First-principles data

Mo3GaC2 in P-6m2 by r2SCAN => mass per unit volume 8.72 g/cm^3, formation energy ΔE_cp relative to the most competing phases 75 meV/atom, cohesive energy of the solid 5.92 eV per atom, electronic density of states at the Fermi level N(E_F) 0.40 per eV per atom
Al₂NbVTe₆ in C2/c, no. 15 by r2SCAN+rVV10 => ΔH_f -0.5 eV per atom
Ba₃HfSe₅ in P1̄, no. 2 by r2SCAN => mass per unit volume 5.51 g/cm^3, formation energy ΔE_cp relative to the most competing phases 63 meV/atom, cohesive energy of the solid 4.87 eV per atom
La₂WO₅(O₂) in P2₁, no. 4 by r2SCAN+rVV10 => total magnetic moment per atom 0.0 Bohr magnetons per atom
(101̄7) Ti₂W₂C₃ surface in R3̄m, no. 166 by r2SCAN => surface energy 1.9 J/m2
NaTiHg in Pbcm by PET-OMat, harmonic, on a structure that the potential relaxed and DFT didn't => minimum optical mode frequency at Γ from a machine-learning force field (MLFF, imaginary modes negative) 6 cm⁻¹, maximum phonon frequency at Γ from a machine-learned interatomic potential (no NAC) 265 cm⁻¹, lowest vibrational wavenumber among modes that double the unit cell (machine-learned force field, negative when imaginary) -33 cm⁻¹, most negative phonon frequency (MLIP, 0 if no imaginary modes) -33 cm⁻¹, upper limit of the phonon spectrum predicted by an ML potential 265 cm⁻¹
Mo(NH₃)₄O(OH)·2H₂O in Cm, no. 8 by HSE06 => computed energy band gap 1.7 eV
Cu₂MoO₅ in C2/m, no. 12 by r2SCAN+U => mass per unit volume 5.42 g/cm^3, formation energy ΔE_cp relative to the most competing phases 25 meV/atom
YScTe₃ in C2/c, no. 15 by r2SCAN+rVV10 => computed smallest valence-to-conduction band separation at the same k-point 0.50 eV
PdCuP in P6̄2m, no. 189 by r2SCAN+rVV10 => total magnetic moment per atom 0.0 Bohr magnetons per atom
(210) Ti₂NbTc surface in Fm3̄m, no. 225 by r2SCAN => surface energy 2.1 J/m2
BiAlO₃ in Pnma, no. 62 by HSE06 => computed energy band gap 3.5 eV